Computed values

When a (110) slab of HfMoO$_4$ (I4$_1$/amd) (7.0 Å film) is calculated with DFT-HSE06 (remark: doubtful: two programs disagree under PBEsol), the total magnetic moment per atom is 0.3 μB per atom.

We ran HSE03 on a thin (10$\bar{1}$0)-oriented layer of Rb$_2$LiCrI$_6$ (about 14 Å thick (on the ordered crystal's own axes), with Br for the outermost I) and found that its total magnetic moment per atom is 0.3 μB per atom.

We ran DFT-HSE06 on Ba2Cu2CoO2S2 (I4/mmm) and found that its total magnetic moment per atom is 0.3 μB per atom.

When the (101) surface of U2O2Te (I4/mmm) (11.1 Å film) is calculated with PBEsol+SOC, the total magnetic moment per atom is 1.0 μB per atom.

When SrCo$_2$O$_3$ (Cmmm) is calculated with DFT (LDA), the total magnetic moment per atom is 0.6 μB per atom.

When a (110) slab of MnFe$_3$Ni (I4mm) (7.9 Å film) is calculated with DFT-HSE06, the total magnetic moment per atom is 2.7 μB per atom.

When the (110) facet of cesium hexachlororuthenate(IV) (Cs₂RuCl₆) (Fm3̄m) (14.3 Å slab) is calculated with DFT-HSE06, the total magnetic moment per atom is 0.2 μB per atom.

We ran DFT-r2SCAN on PtCoNiCu$_3$ (Cm) and found that its total magnetic moment per atom is 0.4 μB per atom.

When a (100) slab of Cs$_2$RhF$_4$Cl$_2$ (I4/mmm) (3.5 Å film) is calculated with HSE03, the total magnetic moment per atom is 0.1 μB per atom.

When BaRuPtO$_6$ (P312) is calculated with DFT-r2SCAN, the total magnetic moment per atom is 0.2 μB per atom.

We ran r²SCAN+D3(BJ) on a sheet of CoO2 (R-3m) (1 layer) and found that its total magnetic moment per atom is 0.3 μB per atom.

When TiMn$_2$S$_6$ (C2/m) is calculated with rVV10, the total magnetic moment per atom is 0.6 μB per atom.